Calculated properties

crystal	space group	case	functional	remark	net magnetic moment [μB/atom]
KYCu2O4 (potassium yttrium copper oxide)	Amm2, #38	-	TPSS	doubtful	0.05
Li4Co3OF8	Cm, #8	under biaxial strain of +2% in the (100) plane	HSE06	-	0.56